Calculations on a F-for-O substitution in GaVO4 (gallium orthovanadate) (No. 63) (Wyckoff position 8f (0, 0.24, 0.03)) with r2SCAN with HSE06 band edges (remark: further charges may be stable) yield a free-to-bound emission linewidth at room temperature (hole capture in charge state 0) of 0.71 eV.

Calculations on the (103) surface of BiSbS3 (Pnma) (ending in S over S, S, BiSb (out of BiSbS) and BiSbS, from the bulk band edges) with HSE06 yield an electron affinity χ of 3.97 eV.

With r2SCAN+rVV10 with HSE06 band edges, we obtain for a Se-site vacancy in AgGaTeSe (No. 9) (at the allowed chemical potentials that minimize its formation energy) a defect formation energy at mid-gap of 1.93 eV.

With HSE06, we obtain for LaCoSeO6 (10-10) (No. 149) (LaO2 termination above Se, from the bulk band edges) an IP of 5.22 eV.

With r²SCAN, we obtain for Co3CdN (111) (No. 221) (half a layer of N termination above Co3Cd) a directionally averaged tensile surface stress of 2.0 N/m.

With r²SCAN, we obtain for CaBiVO5 (001) (No. 61) (O termination above O) a Δz of surface O (positive away from the slab center) of -0.73 Å.

With r2SCAN+rVV10 with HSE06 band edges, we obtain for a Mg-for-Cu substitution in emplectite (BiCuS2) (at the allowed chemical potentials that minimize its formation energy) (remark: further charges may be stable) a defect formation energy ΔHD,q (q = +1, EF = EV) of -0.02 eV and a defect formation energy ΔHD,q (q = 0, EF = EV) of 1.09 eV.

With r²SCAN, we obtain for cubic Laves phase YbRh2 (311) (half a layer of Rh termination above Yb) an atom-projected moment m of the Yb atoms closest to the surface of 0.30 μ_B.